Formula & Symmetry & Theory & Bulk modulus B [GPa] \\
\hline
Zr$_4$PtCu & I422 & EAM (force field) & 120 \\
YZrSb & P4/nmm & HSE06 & 88 \\
CaGa$_2$O$_4$ & P2$_1$ & SevenNet-0+D3(BJ) (machine-learned potential) & 53 \\
Sr$_2$RhZn & R3m & MACE-MPA-0 (machine-learned potential) & 23 \\
Rh$_3$In$_4$ & R$\bar{3}$m & MACE-MPA-0 (machine-learned potential) & 107 \\
WNiCu$_2$ & P4mm & MACE-MPA-0 (machine-learned potential) & 181 \\
VPd2Pt & P4/mmm & HSE06 & 180 \\
MoCuAl2 & P4/mmm & PET-OMat-S (machine-learned potential) & 147 \\
InAl$_3$As$_2$Sb$_2$ & R3m & PET-OMAD-S (machine-learned potential) & 54 \\
RbCd$_4$P$_2$As & R$\bar{3}$m & PBEsol & 43 \\
Ba$_2$AsCl & P4/mmm & PET-MAD-S 1.6 (machine-learned potential) & 33 \\
AlB$_3$SbAs$_3$ & Pm & PET-OMat-S (machine-learned potential) & 96 \\
La$_2$AsSe & P4/mmm & r2SCAN & 73 \\
MnBeGeSiAs4 & I-4 & SevenNet-l3i5 (machine-learned potential) & 69 \\
ordered Hg$_{0.5}$Zn$_{0.5}$S & Pmc2$_1$ & PBEsol & 68 \\
Sc2SeTe2 & R-3m & r2SCAN+rVV10 & 33 \\